When randomly distributed substitutional Co on Cu sites in Cu (copper) (Fm-3m) (12.0 for every 100 sites of the host lattice, starting from ferromagnetic order, stationary atoms, mean over transport directions) is calculated with r2SCAN + Kubo-Greenwood on PBEsol geometries (remark: over 15% unsure, as the sampled cells differ; functionals differ widely on it; from only two cells; this functional tends to overestimate metals' moments), the spin-up residual resistivity (spin parallel to the initial moments) is 1.7 μΩ-cm and the single-spin-channel residual resistivity ρ_0 (spin antiparallel to the initial magnetisation) is 120 μΩ-cm.
We ran LDA + Kubo-Greenwood on PBEsol geometries on antisite disorder in FeSi2 (P4/mmm) (long-range order parameter 0.74, where 1 is ordered and 0 random, begun with parallel moments, atoms at rest, averaged over directions) (remark: not checked against measurements; the true value may be far higher, owing to localization; the host has few or slow carriers, so it may be off severalfold; not fully relaxed) and found that its spin-up residual resistivity (spin parallel to the initial moments) is 630 μΩ-cm and its single-spin-channel residual resistivity ρ_0 (spin antiparallel to the initial magnetisation) is 690 μΩ-cm.
We ran r2SCAN + Kubo-Greenwood on PBEsol geometries on Ni36Al24O40 with an amorphous structure (melt-quenched, ferromagnetic initial moments, static lattice) (remark: the same calculation in PBEsol missed its lab check on glasses; the cells have too few levels near the Fermi level for a sure extrapolation; the true value may be far higher, owing to localization; its elements have begun to separate, so it may depend on the cell's size; one sample has a void; this functional tends to overestimate metals' moments; a learned potential made the glass) and found that its residual resistivity of the spin channel parallel to the starting moments is 1500 μΩ-cm and its spin-channel residual resistivity, antiparallel to the starting moments is 1400 μΩ-cm.
We ran LDA + Kubo-Greenwood on PBEsol geometries on atomic site-swapping disorder in Ru2Al3 (I4/mmm) (order parameter η = 0.50 (η = 1 ordered, η = 0 random), parallel initial spins, ions fixed at their sites, isotropic average over directions) (remark: not checked against measurements; a cell changed shape, which a film might not allow; relaxed without spin) and found that its spin-up residual resistivity (spin parallel to the initial moments) is 470 μΩ-cm and its single-spin-channel residual resistivity ρ_0 (spin antiparallel to the initial magnetisation) is 470 μΩ-cm.
When amorphous Ni72Al18O10 (melt-quenched, begun with parallel moments, atoms at rest) is calculated with LDA + Kubo-Greenwood on PBEsol geometries (remark: the same calculation in PBEsol missed its lab check on glasses; its elements have begun to separate, so it may depend on the cell's size; a learned potential made the glass), the residual resistivity of the spin channel parallel to the starting moments is 230 μΩ-cm and the spin-channel residual resistivity, antiparallel to the starting moments is 210 μΩ-cm.